First-principles data

With DFT (PBEsol), we obtain for CoAlO3 (#148) (under 9 GPa) (remark: without LO-TO splitting) a highest optical phonon frequency at Γ of 758 cm^-1.
Calculations on ordered Mg0.5Cd0.5Se (#160) ((10-10) in-plane biaxial strain of +1%, no out-of-plane cell relaxation) with RPBE yield a strain energy Es of 1.649 meV per atom and an average of the two in-plane principal stresses (tension taken as positive) of 0.893 GPa.
With DFT (PBEsol), we obtain for Ba2NbPbO6 (P4/mmm) (at 2.5 GPa) an atomic volume of 15.0 Å³ per atom.
Calculations on barium iron tantalate (#123) ((001) in-plane biaxial strain of +3%) with DFT (PBE) (remark: not the ground state) yield an average DOS within approximately ±0.2 eV of the Fermi level of 0.233 states/eV per atom, an electron spin polarization in an energy window around EF of -51.61 %, a largest atomic spin magnetic moment of 3.702 μB and an average of the two in-plane principal stresses (tension taken as positive) of 7.348 GPa.
Calculations on ordered Zn0.5Cd0.5O (#123) (under 6 GPa) with DFT (PBEsol) yield a calculated band gap Eg of 0.00 eV.
With SCAN, we obtain for Pd2Ag7Cu3Sn4 (#6) ([001] axis strained uniaxially by -3.6%) an average DOS within approximately ±0.4 eV of the Fermi level of 0.295 states/eV per atom.
Calculations on rocksalt SmO (under 12 GPa) with r2SCAN meta-GGA yield a magnetic moment per atom of 2.90 μB per atom.
Calculations on HfZr2TiO8 (#21) with LAK (remark: doubtful) yield a harmonic mean of the directional hole effective masses of 2.879 m0.